DFT results

Q: What does PBEsol give for LaZn4Ga2 in P2/m?
A: The density of states within about 0.4 eV of the Fermi level is 0.314 states/eV per atom.

Task: estimate the HISS+SOC result for the (100) facet of MgCd2Se3 in C2/m (11.8-Å-thick slab).
Answer: calculated smallest direct gap 1.874 eV

Task: estimate the MVS result for a slab model of the (010) surface of Y2IrGe (thickness: approx. 8 Å, indexing: ordered cell).
Answer: density of states within about 0.2 eV of the Fermi level 0.574 states/eV per atom

Task: estimate the HSE06 result for the (100) facet of La2Ni4P3 in I-4m2 (7.9-Å-thick slab).
Answer: calculated band gap 0.00 eV

Q: What does HISS give for the (101) surface of CaRhAsF in P4/nmm (10.8 Å film) (remark: doubtful)?
A: The work function is 4.12 eV.

Task: estimate the rVV10 result for a neutral Te antisite on the W site (site 1 of 2) in W2TiMoTe8 in Pmm2 (24-site supercell, all Δμ = 0 relative to the elemental phases).
Answer: formation energy 2.11 eV

Task: estimate the v2-sregTM result for the (100) surface of SnTe3 in P4/nmm (11.0 Å film).
Answer: work function 4.46 eV

Q: What does HSE06 give for the (0001) facet of CdO in P63/mmc (4.7-Å-thick slab)?
A: The ionization energy is 5.98 eV.

Task: estimate the r²SCAN result for LaCoIr in Imma.
Answer: lattice constant a 5.210 Å, lattice constant b 5.470 Å and lattice constant c 7.339 Å

Task: estimate the HSE06 result for Ga substituting for Al in Fe2Al3Si in Fd-3m (1 in 12).
Answer: density of states within about 0.4 eV of the Fermi level 0.303 states/eV per atom

Q: What does PBEsol give for Sr2ZnNAs in P21/m?
A: The hole mass (harmonic mean over directions) is 0.189 m_e, the shear modulus (Hill average) is 34.44 GPa, the Young's modulus (Hill average) is 85.80 GPa, the Poisson's ratio (Hill average) is 0.246 and the longitudinal speed of sound in a polycrystal is 4.544 km/s.

Task: estimate the r²SCAN result for a neutral vacant O site (site 3 of 3) in BaTiO3 in C2/m (simulation box of 30 atoms).
Answer: mean outward shift of the defect site's first shell of neighbours 0.592 Å and largest shift of a host atom 1.198 Å